Computed values

Within r2SCAN+rVV10, C4H20MnN4Te2 (C2/c) is found to have a computed least direct gap of 1.56 eV and a computed band gap with spin-orbit coupling of 1.43 eV.
Within r2SCAN+U, monoclinic Na<sub>4</sub>AlV<sub>3</sub>O<sub>8</sub> (C2/m, #12) is found to have a computed band gap of 1.13 eV.